Relaxed structures from a DFT study of Pd on Ti's site in TiO2 (P42/mnm)

They can include metastable forms, forms that only their symmetry keeps from distorting, and reference structures, such as a clean host or a free molecule. Many lattices were held, and may come from another functional. Learned potentials proposed many of the starting structures, and made any amorphous part.

A supercell with the defect (96 O, 1 Pd and 47 Ti atoms, charge -2, net moment 2 μB), relaxed in HSE06:
144
Lattice="0 9.1924 8.8595 9.1924 0 -8.8595 0 9.1924 -8.8595" pbc="T T T"
O 7.778 7.778 -14.759
Ti 9.187 9.188 -14.788
O 8.308 5.5 -13.294
O 5.5 8.307 -13.294
Ti 6.884 11.503 -13.263
O 8.292 10.092 -13.247
Ti 9.15 4.554 -11.814
O 7.785 7.785 -11.8
Ti 4.555 9.148 -11.814
Ti 9.191 9.191 -11.838
O 5.999 10.602 -11.804
O 7.783 12.386 -11.805
Ti 6.898 11.48 -10.361
O 8.297 5.489 -10.329
Ti 6.897 6.897 -10.34
O 5.489 8.296 -10.329
O 3.706 10.082 -10.344
O 8.293 10.091 -10.321
O 5.492 12.893 -10.339
O 8.303 14.68 -10.343
O 7.793 3.177 -8.86
Ti 4.596 4.596 -8.859
O 5.999 5.999 -8.86
O 3.178 7.794 -8.859
O 7.786 7.786 -8.86
Ti 4.63 9.223 -8.858
O 5.989 10.596 -8.86
O 7.789 12.396 -8.859
Ti 4.598 13.788 -8.86
Ti 9.155 13.753 -8.856
Ti 6.917 2.279 -7.403
O 5.483 3.709 -7.378
O 3.709 5.483 -7.378
O 8.297 5.489 -7.389
Ti 2.276 6.916 -7.399
Ti 6.892 6.896 -7.378
O 5.489 8.297 -7.39
O 3.706 10.082 -7.376
O 8.293 10.091 -7.398
Ti 2.293 11.493 -7.395
Ti 6.903 11.481 -7.359
O 5.492 12.893 -7.38
O 8.302 14.679 -7.376
Ti 6.887 16.085 -7.398
O 8.223 0.97 -7.189
O 0.97 8.223 -7.189
O 5.958 1.425 -5.879
O 3.192 3.192 -5.908
O 7.767 3.235 -5.879
Ti 4.597 4.597 -5.927
Ti 9.149 4.561 -5.903
O 1.426 5.958 -5.879
O 6 6 -5.909
O 3.235 7.767 -5.879
O 7.785 7.785 -5.918
Ti 4.551 9.153 -5.903
O 1.415 10.607 -5.9
O 5.999 10.602 -5.915
O 3.201 12.393 -5.885
O 7.783 12.385 -5.915
Ti 4.593 13.782 -5.905
O 5.992 15.184 -5.885
O 8.293 10.093 -4.471
Ti 6.883 11.501 -4.458
Ti 2.307 2.305 -4.411
O 5.491 3.702 -4.426
O 3.703 5.49 -4.426
O 8.308 5.5 -4.425
Ti 2.308 6.884 -4.398
Ti 6.895 6.895 -4.416
O 0.9 8.292 -4.388
O 5.501 8.308 -4.425
O 3.692 10.076 -4.435
Ti 2.297 11.492 -4.44
O 0.885 12.884 -4.434
O 5.491 12.894 -4.434
O 3.702 14.682 -4.433
Ti 6.887 16.079 -4.444
O 3.202 3.201 -2.975
Ti 4.602 4.602 -2.955
O 5.992 5.991 -2.975
O 7.778 7.778 -2.96
Ti 4.64 9.231 -2.956
O 5.958 10.618 -2.981
O 3.192 12.385 -2.951
O 7.767 12.427 -2.981
Ti 0.042 13.824 -2.953
O 1.425 15.15 -2.981
O 6 15.193 -2.952
O 3.235 16.959 -2.981
O 1.411 5.999 -2.945
O 3.194 7.782 -2.945
O 1.408 10.6 -2.942
Ti 4.593 13.79 -2.933
O 8.222 10.163 -1.67
O 0.97 17.415 -1.67
Ti 2.305 2.302 -1.457
O 0.89 3.705 -1.484
O 3.701 5.492 -1.48
Ti 2.293 6.9 -1.497
Ti 6.897 6.894 -1.461
O 0.9 8.293 -1.462
O 5.488 8.303 -1.484
O 3.704 10.087 -1.469
Ti 2.297 11.49 -1.477
Ti 6.912 11.473 -1.456
O 0.896 12.896 -1.47
O 5.483 12.901 -1.482
O 3.709 14.676 -1.482
Ti 2.275 16.106 -1.453
Pd 0 0 0
O 1.484 1.484 0
O 3.217 3.217 0
Ti 0.036 4.634 0
O 1.404 5.988 0
O 5.976 5.976 0
O 7.709 7.708 0.001
O 3.204 7.789 0
Ti 0 9.19 0.001
Ti 4.559 9.162 -0.001
O 1.406 10.599 0
O 6.015 10.592 0
O 3.193 12.385 -0.001
O 1.399 15.208 0
O 0.89 3.705 1.484
O 3.701 5.492 1.48
Ti 2.297 6.902 1.506
O 0.9 8.293 1.462
O 5.487 8.302 1.484
O 3.704 10.088 1.47
Ti 2.294 11.488 1.484
O 0.896 12.896 1.47
O 1.41 5.998 2.945
O 3.194 7.782 2.945
O 1.407 10.599 2.941
Ti 0.004 9.193 2.982
Ti 4.638 9.236 2.956
Ti 0.042 13.829 2.957
Ti 2.307 6.883 4.407
O 0.901 8.292 4.387
O 3.693 10.077 4.434
O 0.885 12.885 4.434
Ti 0.004 9.201 5.933
O 1.415 10.607 5.899
